Within r²SCAN on HSE06 geometries, the C-S pair (CN–SN) in wurtzite AlN [P6_3mc] (charge +1, spin 1/2, about Cs symmetry, nucleus: S with 4 Al at 2.21 to 2.30 Å, part of the defect, 2.96 Å from the atom with the most spin) (remark: the isotropic part lacks core polarization) is found to have an isotropic ³³S hyperfine coupling a of 33.2 MHz and an axial ³³S hyperfine coupling b (A∥ = a + 2b) of 7.91 MHz. Within DD-PBE0 on HSE06 geometries, the Ge-S pair (GeSi–SO) in alpha-quartz SiO2 (charge +1, spin 1/2, about C1 symmetry, nucleus: S with 1 Si at 2.18 Å and 1 Ge at 2.25 Å, part of the defect and with the most spin) (remark: the isotropic part lacks core polarization) is found to have an isotropic ³³S hyperfine coupling a of 31.3 MHz and an axial ³³S hyperfine coupling b (A∥ = a + 2b) of 86.2 MHz.